Relaxed structures from a DFT study of an O vacancy near the interface of HfO2 on GaN(0001)

They can include metastable forms and reference structures, such as a clean host or a free molecule. Learned potentials proposed many of the starting structures, and made any amorphous part.

A periodic cell (Ga75H4Hf36N75O72), relaxed in HSE06:
262
Lattice="11.4785 0 0 -0.4415 11.47 0 0.3635 -0.1144 23.3649" pbc="T T T"
N 8.9 2.653 0.035
N 10.242 7.888 0.028
N 6.701 0.429 0.072
N 0.603 1.694 0.084
N 5.732 3.394 0.097
N 10.994 4.782 0.103
N 1.805 7.035 0.102
N 0.98 10.288 0.075
N 2.561 3.964 0.215
N 8.018 5.634 0.221
N 4.869 6.372 0.166
N 6.979 8.619 0.172
N 4.127 9.33 0.179
N 3.652 0.989 0.325
N 9.326 10.97 0.271
Ga 0.532 8.453 0.67
Ga 8.808 9.098 0.659
Ga 2.784 10.606 0.747
Ga 8.47 0.874 0.76
Ga 10.698 2.977 0.759
Ga 7.505 3.811 0.791
Ga 4.344 4.579 0.789
Ga 1.271 5.291 0.833
Ga 9.84 6.147 0.804
Ga 5.832 10.062 0.806
Ga 5.377 1.632 0.874
Ga 6.633 6.868 0.943
Ga 3.506 7.59 0.899
Ga -0.34 11.457 0.912
Ga 2.262 2.204 0.96
N 8.481 0.788 2.716
N 10.688 3.027 2.736
N 7.583 3.834 2.741
N 9.788 6.122 2.747
N 0.523 8.417 2.67
N 8.896 9.158 2.671
N 2.747 10.685 2.729
N 0.082 -0.015 2.808
N 5.391 1.554 2.794
N 4.462 4.585 2.755
N 1.372 5.339 2.774
N 6.684 6.868 2.837
N 3.588 7.631 2.81
N 5.837 9.986 2.759
N 2.286 2.257 2.86
Ga 6.731 0.281 3.409
Ga 3.634 0.983 3.425
Ga 8.917 2.556 3.394
Ga 5.819 3.344 3.416
Ga 2.712 4.073 3.421
Ga 11.092 4.822 3.403
Ga 8.039 5.605 3.425
Ga 4.911 6.352 3.439
Ga 1.805 7.133 3.399
Ga 10.234 7.918 3.357
Ga 7.152 8.682 3.391
Ga 4.074 9.431 3.388
Ga 0.989 10.17 3.387
Ga 9.33 10.934 3.369
Ga 0.505 1.77 3.453
N 6.747 0.251 5.348
N 8.934 2.547 5.348
N 1.853 7.13 5.341
N 10.25 7.9 5.319
N 7.169 8.658 5.344
N 4.089 9.419 5.335
N 0.989 10.183 5.338
N 9.367 10.948 5.322
N 3.652 1.004 5.361
N 0.534 1.774 5.38
N 5.86 3.322 5.357
N 2.752 4.072 5.363
N 11.125 4.829 5.355
N 8.056 5.605 5.362
N 4.96 6.366 5.375
Ga 0.093 -0.018 5.987
Ga 8.509 0.758 5.999
Ga 5.428 1.527 5.98
Ga 2.314 2.278 5.981
Ga 10.694 3.049 6.022
Ga 7.63 3.831 6.021
Ga 4.527 4.582 6
Ga 1.419 5.345 5.987
Ga 9.815 6.122 6.011
Ga 6.737 6.876 6.021
Ga 3.627 7.641 5.984
Ga 0.53 8.4 5.984
Ga 8.932 9.172 5.995
Ga 5.853 9.934 5.988
Ga 2.764 10.684 5.977
N 11.594 -0.007 7.939
N 8.533 0.75 7.947
N 5.464 1.518 7.916
N 2.339 2.275 7.923
N 4.569 4.576 7.936
N 1.456 5.34 7.929
N 3.649 7.635 7.93
N 0.551 8.393 7.923
N 8.947 9.182 7.939
N 5.866 9.928 7.934
N 2.784 10.687 7.914
N 10.726 3.034 7.971
N 7.671 3.835 7.97
N 9.839 6.115 7.958
N 6.765 6.867 7.979
Ga 3.693 1.009 8.516
Ga 2.798 4.062 8.529
Ga 1.007 10.182 8.525
Ga 6.775 0.231 8.581
Ga 0.589 1.763 8.597
Ga 8.957 2.525 8.609
Ga 5.907 3.3 8.564
Ga 11.164 4.841 8.594
Ga 4.981 6.371 8.586
Ga 1.881 7.129 8.566
Ga 10.256 7.901 8.618
Ga 7.194 8.664 8.607
Ga 4.105 9.412 8.571
Ga 9.402 10.945 8.631
Ga 8.109 5.614 8.711
N 3.746 1.009 10.437
N 1.038 10.192 10.446
N 6.813 0.215 10.528
N 5.951 3.279 10.496
N 2.868 4.046 10.462
N 11.242 4.785 10.514
N 4.959 6.377 10.537
N 1.874 7.122 10.528
N 10.264 7.964 10.53
N 7.188 8.68 10.549
N 4.103 9.411 10.522
N 0.65 1.752 10.594
N 8.976 2.507 10.577
N 9.431 10.969 10.603
N 8.13 5.623 10.693
Ga 2.789 10.718 11.044
Ga 5.503 1.507 11.125
Ga 2.476 2.277 11.086
Ga 10.754 3.05 11.08
Ga 4.628 4.551 11.079
Ga 1.525 5.283 11.07
Ga 0.543 8.447 11.082
Ga 8.534 0.729 11.237
Ga 7.685 3.818 11.205
Ga 6.756 6.909 11.163
Ga 3.616 7.649 11.183
Ga 5.852 9.933 11.186
Ga -0.255 11.407 11.177
Ga 8.949 9.167 11.285
Ga 10.159 6.207 11.607
O 2.594 10.995 12.837
O 5.501 1.235 12.925
O 4.883 4.305 12.922
O 2.039 5.238 12.911
H 8.814 9.265 12.86
O 0.45 -0.056 13.049
O 2.659 2.341 12.981
O 10.678 2.852 12.961
O 6.227 6.996 12.97
O 3.303 7.838 13.049
O 0.688 8.692 12.958
O 5.737 9.922 13.044
O 7.613 3.546 13.105
O 8.436 0.729 13.209
Hf 0.76 1.77 13.813
O 8.451 5.818 13.826
Hf 1.165 6.911 13.794
Hf 6.519 5.218 14.042
Hf 4.048 0.771 14.082
Hf 9.008 2.527 14.165
Hf 3.36 4.364 14.239
Hf 4.941 7.986 14.205
Hf 1.325 10.118 14.323
Hf 6.89 10.911 14.426
O 4.639 6.018 14.683
O 11.171 6.031 14.856
O 2.048 0.749 15.093
O 10.659 1.484 15.134
O 1.51 3.264 15.063
O 6.59 8.995 15.067
O 3.287 10.328 15.055
O 2.222 5.808 15.348
O 4.156 2.5 15.41
O 1.352 8.209 15.446
O 5.781 0.329 15.516
Hf 9.237 6.07 15.526
O 9.691 3.991 15.597
O 6.218 4.138 15.777
O -0.123 10.225 15.79
O 7.946 2.034 15.915
O 7.176 6.566 15.902
O 8.426 10.639 15.88
Hf 0.587 4.672 16.136
O 9.58 7.972 16.328
O 4.164 8.271 16.275
Hf 10.519 0.129 16.599
Hf 6.001 2.212 16.682
Hf 7.634 8.615 16.746
Hf 2.537 2.034 16.794
Hf 4.288 10.326 16.813
Hf 2.766 7.013 16.945
Hf 11.391 8.612 17.135
O 2.265 4.087 17.245
O 4.352 5.673 17.315
O 6.209 9.936 17.322
Hf 9.019 3.266 17.447
O 0.496 6.411 17.405
Hf 6.324 5.412 17.483
O 3.527 0.348 17.574
O 0.839 1.414 17.596
O 11.146 3.909 17.744
O 9.012 5.423 17.659
O 1.895 8.762 17.9
O 7.1 3.467 17.967
O 9.788 1.476 18.067
O 4.158 2.643 18.212
O 10.611 10.258 18.158
O 6.062 0.816 18.303
O 7.003 7.222 18.27
O 8.193 9.482 18.734
Hf 3.458 4.531 18.877
Hf 10.683 5.664 18.931
O 4.372 9.92 18.899
O 2.767 6.575 19.072
O 10.461 7.701 19.064
Hf 11.456 2.363 19.217
Hf 6.407 10.482 19.255
O 5.476 4.873 19.407
Hf 4.33 0.916 19.535
O 1.754 3.37 19.614
O 9.82 3.729 19.626
Hf 2.831 8.898 19.656
Hf 9.644 10.508 19.908
Hf 7.95 7.537 20.006
O 11.42 0.64 20.321
O 2.403 10.762 20.27
O 8.339 0.188 20.405
O 6.448 8.87 20.555
O 0.477 5.874 20.706
O 5.728 -0.006 20.777
O 5.421 2.422 20.753
O 9.435 6.08 20.776
O 1.398 8.217 20.934
O 3.925 7.766 21.048
O 3.373 4.694 21.05
O 9.072 8.828 21.06
O 11.156 9.875 21.14
O 2.79 1.528 21.16
Hf 5.976 4.324 21.236
O 6.768 6.365 21.239
Hf 10.878 7.811 21.208
O 11.415 2.993 21.322
O 7.773 3.427 21.254
Hf 2.357 6.479 21.333
Hf 7.045 1.319 21.498
Hf 1.009 11.338 21.535
Hf 1.921 3.2 21.669
Hf 9.762 4.037 21.651
Hf 5.632 7.948 22.102
H 8.183 5.799 22.619
H 9.766 10.859 22.625
H 3.986 0.998 22.679

A periodic cell (Ga75H4Hf36N75O72), relaxed in HSE06:
262
Lattice="11.4785 0 0 -0.4415 11.47 0 0.3635 -0.1144 23.3649" pbc="T T T"
N 8.889 2.645 0.044
N 10.23 7.884 0.043
N 6.693 0.429 0.077
N 0.581 1.679 0.102
N 5.721 3.403 0.101
N 10.967 4.782 0.12
N 1.795 7.035 0.104
N 0.966 10.285 0.1
N 2.544 3.972 0.216
N 7.997 5.642 0.243
N 4.859 6.387 0.18
N 6.968 8.624 0.186
N 4.116 9.336 0.191
N 3.634 0.99 0.341
N 9.312 10.964 0.29
Ga 0.521 8.447 0.679
Ga 8.798 9.093 0.667
Ga 8.459 0.873 0.772
Ga 10.682 2.973 0.759
Ga 7.497 3.811 0.788
Ga 4.331 4.588 0.78
Ga 1.248 5.298 0.83
Ga 9.818 6.146 0.819
Ga 5.815 10.066 0.815
Ga 2.769 10.605 0.76
Ga 5.363 1.638 0.865
Ga 3.489 7.598 0.9
Ga -0.357 11.448 0.934
Ga 2.238 2.209 0.961
Ga 6.615 6.872 0.96
N 8.456 0.784 2.733
N 10.663 3.027 2.749
N 0.495 8.412 2.69
N 8.871 9.154 2.689
N 2.717 10.681 2.748
N 5.362 1.552 2.794
N 7.557 3.833 2.752
N 4.428 4.587 2.758
N 1.34 5.341 2.782
N 9.76 6.121 2.769
N 3.553 7.632 2.822
N 5.81 9.984 2.773
N -0.386 11.451 2.835
N 2.254 2.26 2.869
N 6.654 6.869 2.857
Ga 6.701 0.281 3.411
Ga 3.603 0.983 3.424
Ga 8.893 2.555 3.399
Ga 5.785 3.343 3.408
Ga 2.678 4.076 3.425
Ga 11.064 4.82 3.413
Ga 8.009 5.603 3.436
Ga 4.875 6.353 3.44
Ga 1.773 7.129 3.416
Ga 10.206 7.916 3.374
Ga 7.127 8.684 3.402
Ga 4.045 9.428 3.398
Ga 0.959 10.163 3.405
Ga 9.302 10.928 3.384
Ga 0.475 1.77 3.465
N 10.211 7.896 5.347
N 9.329 10.936 5.343
N 6.708 0.248 5.353
N 3.606 0.997 5.366
N 0.489 1.775 5.401
N 8.904 2.543 5.361
N 5.809 3.318 5.355
N 2.7 4.076 5.377
N 11.085 4.831 5.376
N 8.015 5.603 5.382
N 4.91 6.365 5.381
N 1.806 7.125 5.372
N 7.136 8.659 5.362
N 4.049 9.412 5.352
N 0.945 10.171 5.364
Ga 11.531 -0.021 6.001
Ga 8.471 0.751 5.999
Ga 5.383 1.518 5.973
Ga 2.272 2.276 5.987
Ga 10.658 3.059 6.045
Ga 7.58 3.816 6.003
Ga 4.476 4.58 5.998
Ga 1.37 5.343 6.023
Ga 9.778 6.12 6.026
Ga 6.682 6.879 6.012
Ga 3.58 7.637 6.002
Ga 0.485 8.392 6.021
Ga 8.896 9.165 6.024
Ga 5.813 9.932 5.994
Ga 2.72 10.677 5.986
N 8.491 0.741 7.946
N 5.408 1.498 7.908
N 2.29 2.27 7.93
N 7.604 3.808 7.95
N 4.501 4.573 7.937
N 5.82 9.921 7.942
N 2.726 10.671 7.926
N 11.543 -0.008 7.956
N 10.687 3.064 8.013
N 1.387 5.337 7.987
N 9.783 6.115 7.993
N 6.689 6.872 7.971
N 3.586 7.626 7.958
N 0.485 8.379 7.98
N 8.909 9.169 7.987
Ga 3.638 0.994 8.514
Ga 5.828 3.283 8.539
Ga 0.95 10.178 8.549
Ga 6.731 0.226 8.584
Ga 0.542 1.762 8.607
Ga 8.911 2.515 8.598
Ga 2.741 4.051 8.553
Ga 8.015 5.596 8.616
Ga 4.915 6.357 8.6
Ga 1.828 7.124 8.62
Ga 7.14 8.66 8.622
Ga 4.059 9.408 8.58
Ga 11.102 4.863 8.671
Ga 10.198 7.887 8.682
Ga 9.353 10.949 8.657
N 3.681 0.983 10.428
N 6.776 0.211 10.523
N 8.934 2.506 10.55
N 5.847 3.258 10.46
N 2.79 4.029 10.488
N 4.061 9.405 10.529
N 0.96 10.174 10.473
N 0.587 1.769 10.588
N 7.994 5.582 10.571
N 4.891 6.352 10.56
N 1.818 7.114 10.6
N 7.137 8.662 10.565
N 9.38 10.964 10.625
N 11.122 4.885 10.682
N 10.186 7.886 10.666
Ga 2.731 10.698 11.05
Ga 5.44 1.481 11.108
Ga 2.421 2.246 11.107
Ga 10.694 3.052 11.111
Ga 7.58 3.764 11.108
Ga 4.556 4.524 11.135
Ga 0.491 8.442 11.147
Ga 11.609 -0.044 11.21
Ga 1.503 5.271 11.162
Ga 6.672 6.89 11.151
Ga 3.586 7.655 11.205
Ga 5.808 9.942 11.207
Ga 8.485 0.748 11.286
Ga 8.869 9.192 11.339
Ga 9.692 6.12 11.391
O 2.583 10.921 12.844
O 5.477 1.216 12.898
O 4.876 4.232 12.948
H 8.74 9.353 12.905
O 2.637 2.238 12.971
O 10.684 2.917 12.963
O 7.595 3.638 12.961
O 2.133 5.254 12.965
O 6.41 6.886 12.989
O 0.678 8.605 13.014
O 0.439 -0.031 13.059
O 3.42 7.854 13.087
O 5.767 9.901 13.059
O 8.4 0.82 13.201
O 9.189 6.142 13.19
Hf 0.718 1.809 13.864
Hf 1.516 6.992 13.915
Hf 4.021 0.767 14.055
Hf 6.618 5.111 14.106
Hf 8.99 2.806 14.216
Hf 5.131 7.951 14.218
Hf 3.501 4.341 14.377
Hf 1.316 10.158 14.361
Hf 6.977 10.955 14.421
O 4.729 6.029 14.669
O 11.405 6.069 14.709
O 6.747 8.988 15.012
O 1.998 0.742 15.111
O 10.636 1.522 15.149
O 1.588 3.289 15.051
Hf 9.34 6.012 15.14
O 3.27 10.412 15.107
O 4.138 2.409 15.407
O 2.384 5.84 15.441
O 5.858 0.337 15.51
O 10.124 4.055 15.549
O 1.5 8.275 15.504
O 7.282 6.529 15.704
O 5.938 4.091 15.77
O -0.133 10.206 15.795
O 7.986 2.146 15.887
O 8.466 10.676 15.893
Hf 0.659 4.718 16.12
O 4.253 8.309 16.23
O 9.661 7.906 16.252
Hf 10.562 0.177 16.609
Hf 6.022 2.2 16.694
Hf 7.755 8.585 16.694
Hf 2.56 2.013 16.811
Hf 4.351 10.354 16.808
Hf 2.85 7.086 17.007
Hf 11.398 8.598 17.145
O 2.367 4.058 17.223
O 6.266 9.881 17.298
Hf 9.107 3.36 17.356
Hf 6.399 5.402 17.4
O 4.422 5.757 17.354
O 0.555 6.449 17.382
O 3.554 0.348 17.61
O 0.85 1.398 17.599
O 9.103 5.436 17.62
O 11.259 3.948 17.776
O 7.165 3.509 17.883
O 1.928 8.783 17.949
O 9.814 1.549 18.044
O 4.241 2.634 18.203
O 7.098 7.189 18.18
O 10.628 10.262 18.162
O 6.102 0.78 18.29
O 8.234 9.444 18.732
Hf 3.532 4.531 18.853
Hf 10.703 5.681 18.884
O 4.404 9.92 18.89
O 2.793 6.56 19.105
O 10.523 7.726 19.063
Hf 11.473 2.38 19.209
Hf 6.448 10.454 19.224
O 5.562 4.849 19.36
Hf 4.372 0.908 19.541
O 1.824 3.35 19.598
O 9.853 3.754 19.612
Hf 2.849 8.945 19.698
Hf 9.676 10.485 19.912
Hf 7.959 7.527 19.979
O 11.437 0.641 20.321
O 2.425 10.788 20.312
O 8.374 0.165 20.394
O 6.458 8.84 20.527
O 5.463 2.401 20.74
O 0.501 5.856 20.737
O 5.772 -0.027 20.767
O 9.452 6.088 20.761
O 1.411 8.212 20.944
O 3.455 4.69 21.041
O 3.94 7.788 21.065
O 9.085 8.798 21.054
O 2.816 1.532 21.199
Hf 5.997 4.317 21.203
O 6.773 6.361 21.238
Hf 10.894 7.796 21.216
O 11.167 9.873 21.173
O 11.452 3.006 21.313
O 7.801 3.426 21.255
Hf 2.38 6.473 21.308
Hf 7.083 1.3 21.488
Hf 1.961 3.219 21.64
Hf 9.79 4.059 21.621
Hf 1 11.363 21.561
Hf 5.647 7.945 22.104
H 8.168 5.797 22.637
H 9.757 10.856 22.643
H 3.958 0.997 22.695

A periodic cell (Ga75H4Hf36N75O73), relaxed in r2SCAN:
263
Lattice="11.4785 0 0 -0.4415 11.47 0 0.3635 -0.1144 23.3649" pbc="T T T"
N 10.261 7.876 0.05
N 6.731 0.42 0.07
N 0.604 1.632 0.12
N 8.945 2.625 0.051
N 5.787 3.392 0.075
N 10.984 4.768 0.119
N 4.901 6.372 0.132
N 1.819 7.024 0.063
N 1.007 10.26 0.097
N 2.591 3.954 0.157
N 7.002 8.628 0.172
N 4.158 9.337 0.176
N 8.02 5.645 0.265
N 9.341 10.945 0.296
N 3.684 0.974 0.362
Ga 4.378 4.579 0.739
Ga 0.551 8.43 0.669
Ga 8.826 9.08 0.664
Ga 8.497 0.861 0.768
Ga 10.733 2.941 0.764
Ga 7.558 3.801 0.783
Ga 1.281 5.277 0.779
Ga 9.842 6.141 0.825
Ga 3.531 7.587 0.843
Ga 5.846 10.06 0.81
Ga 2.81 10.589 0.757
Ga 5.408 1.631 0.86
Ga 2.267 2.192 0.931
Ga 6.633 6.87 0.935
Ga -0.326 11.418 0.943
N 8.478 0.77 2.733
N 7.584 3.821 2.75
N 4.455 4.574 2.729
N 1.367 5.324 2.745
N 0.519 8.397 2.683
N 8.891 9.141 2.688
N 2.739 10.668 2.746
N 5.391 1.544 2.792
N 2.278 2.252 2.848
N 10.688 3.012 2.752
N 9.785 6.11 2.774
N 6.673 6.861 2.841
N 3.576 7.619 2.784
N 5.831 9.975 2.771
N -0.365 11.429 2.845
Ga 6.723 0.27 3.41
Ga 3.625 0.973 3.408
Ga 8.916 2.541 3.394
Ga 5.808 3.336 3.396
Ga 2.703 4.065 3.4
Ga 11.093 4.807 3.395
Ga 8.027 5.597 3.423
Ga 4.893 6.343 3.415
Ga 1.801 7.112 3.387
Ga 10.23 7.906 3.367
Ga 7.144 8.672 3.392
Ga 4.065 9.411 3.385
Ga 0.986 10.145 3.401
Ga 9.32 10.914 3.383
Ga 0.503 1.755 3.454
N 5.815 3.308 5.348
N 10.223 7.888 5.343
N 4.056 9.401 5.347
N 9.335 10.926 5.345
N 6.713 0.237 5.356
N 3.614 0.987 5.356
N 0.502 1.762 5.393
N 8.911 2.528 5.361
N 2.712 4.065 5.359
N 11.099 4.818 5.363
N 8.021 5.594 5.375
N 4.918 6.356 5.365
N 1.82 7.113 5.354
N 7.142 8.65 5.354
N 0.959 10.16 5.361
Ga 8.474 0.737 6.001
Ga 5.386 1.509 5.966
Ga 2.283 2.267 5.975
Ga 10.667 3.044 6.029
Ga 7.586 3.805 5.991
Ga 4.484 4.574 5.985
Ga 1.383 5.332 6.003
Ga 9.789 6.107 6.003
Ga 6.687 6.873 6
Ga 3.589 7.627 5.993
Ga 0.5 8.383 6.007
Ga 8.9 9.152 6.013
Ga 5.818 9.918 5.991
Ga 2.73 10.669 5.984
Ga 11.1 11.436 5.987
N 11.541 -0.019 7.943
N 5.396 1.49 7.907
N 2.285 2.266 7.922
N 7.595 3.795 7.944
N 4.497 4.569 7.929
N 5.812 9.907 7.944
N 2.724 10.669 7.933
N 8.476 0.72 7.957
N 10.677 3.046 8.004
N 1.386 5.329 7.973
N 9.783 6.099 7.971
N 6.684 6.871 7.965
N 3.587 7.622 7.958
N 0.491 8.379 7.969
N 8.898 9.154 7.976
Ga 3.627 0.994 8.525
Ga 5.815 3.272 8.531
Ga 2.738 4.045 8.543
Ga 6.703 0.21 8.583
Ga 0.537 1.748 8.592
Ga 8.898 2.499 8.584
Ga 11.1 4.845 8.641
Ga 8.009 5.591 8.585
Ga 4.914 6.351 8.596
Ga 1.826 7.117 8.604
Ga 10.2 7.878 8.645
Ga 7.133 8.657 8.637
Ga 4.052 9.405 8.591
Ga 0.946 10.179 8.555
Ga 9.358 10.926 8.639
N 3.65 0.999 10.448
N 6.712 0.192 10.531
N 5.821 3.251 10.457
N 2.776 4.03 10.481
N 7.985 5.577 10.537
N 4.037 9.41 10.548
N 0.938 10.192 10.491
N 0.567 1.759 10.571
N 8.897 2.475 10.556
N 4.888 6.349 10.566
N 1.805 7.112 10.591
N 10.188 7.872 10.608
N 7.121 8.668 10.594
N 9.38 10.929 10.608
N 11.11 4.853 10.658
Ga 5.404 1.485 11.143
Ga 2.378 2.258 11.117
Ga 10.674 3.024 11.08
Ga 7.553 3.775 11.062
Ga 4.537 4.522 11.133
Ga 1.479 5.27 11.138
Ga 0.471 8.443 11.113
Ga 2.711 10.71 11.073
Ga 8.447 0.665 11.188
Ga 6.677 6.882 11.158
Ga 3.574 7.65 11.192
Ga 11.583 -0.029 11.253
Ga 9.702 6.113 11.313
Ga 5.777 9.933 11.277
Ga 8.882 9.153 11.351
O 5.381 1.268 12.943
O 10.591 2.803 12.937
O 7.519 3.658 12.93
O 2.098 5.263 12.941
H 8.86 9.244 12.902
O 2.496 11.021 12.854
O 2.51 2.363 13.005
O 4.837 4.223 12.958
O 6.426 6.867 13.004
O 0.631 8.63 12.984
O 0.329 0.072 13.13
O 8.319 0.609 13.117
O 9.226 6.224 13.086
O 3.406 7.853 13.079
O 5.651 9.904 13.136
Hf 8.819 2.467 13.938
Hf 1.54 7.044 13.875
Hf 0.703 1.926 13.963
Hf 3.946 0.801 14.142
Hf 6.489 5.084 14.133
Hf 5.158 8.02 14.185
Hf 3.38 4.35 14.347
Hf 1.227 10.187 14.334
O 4.734 6.014 14.644
O 11.437 5.977 14.642
Hf 6.918 11.055 14.663
Hf 9.433 6.205 15.029
O 6.836 8.984 14.987
O 1.479 3.417 15.145
O 8.874 4.126 15.086
O 3.09 10.427 15.145
O 1.901 0.828 15.169
O 10.466 1.875 15.389
O 4.012 2.511 15.412
O 2.422 5.924 15.408
O 5.583 0.353 15.547
O 7.746 1.693 15.54
O 1.43 8.291 15.455
O 7.435 6.353 15.649
O 6.024 4.089 15.821
O -0.13 10.209 15.815
O 8.562 10.711 15.904
O 4.311 8.345 16.113
O 9.717 7.958 16.226
Hf 0.701 4.936 16.287
Hf 10.695 0.199 16.698
Hf 6.029 2.204 16.709
Hf 7.811 8.754 16.699
O 10.051 5.281 16.822
Hf 4.205 10.34 16.828
Hf 2.539 2.147 16.945
Hf 9.366 3.189 16.952
Hf 2.989 7.084 17.013
O 6.258 10.136 17.137
Hf 0.016 8.605 17.17
O 2.457 4.263 17.262
O 4.604 5.835 17.369
Hf 6.645 5.453 17.494
O 0.772 6.596 17.462
O 0.864 1.254 17.594
O 7.522 3.437 17.628
O 3.565 0.466 17.663
O 11.39 3.663 17.663
O 2.147 8.91 17.83
O 6.848 7.488 17.998
O 9.809 1.48 18.057
O 4.376 2.738 18.121
O 10.691 10.241 18.204
O 6.174 0.916 18.377
O 8.451 5.798 18.699
O 8.25 9.544 18.656
Hf 3.733 4.61 18.818
Hf 10.496 5.652 18.862
O 4.466 9.942 18.868
O 2.95 6.655 19.089
O 10.507 7.694 19.056
Hf 11.531 2.324 19.236
Hf 6.459 10.523 19.161
O 5.756 4.784 19.321
O 2.038 3.01 19.437
Hf 4.401 1.002 19.584
O 10.035 3.771 19.644
Hf 2.916 8.953 19.69
Hf 7.961 7.473 19.806
Hf 9.678 10.463 19.949
O 2.418 10.786 20.277
O 8.4 0.154 20.425
O 11.437 0.607 20.359
O 6.466 8.886 20.445
O 0.6 5.799 20.631
O 5.778 0.006 20.766
O 5.501 2.463 20.753
O 1.408 8.209 20.846
O 3.483 4.713 20.932
O 9.609 6.043 21.008
O 9.08 8.724 20.976
O 3.963 7.833 21.096
O 7.923 3.425 21.248
Hf 6.183 4.339 21.221
O 6.815 6.402 21.178
Hf 10.895 7.752 21.216
O 11.147 9.851 21.247
O 2.952 1.462 21.3
O 11.652 3.017 21.295
Hf 2.391 6.483 21.262
Hf 7.12 1.302 21.496
Hf 2.138 3.199 21.537
Hf 9.952 4.078 21.649
Hf 1.024 11.322 21.579
Hf 5.727 7.989 22.033
H 8.285 5.795 22.643
H 9.802 10.844 22.649
H 4.004 0.963 22.712
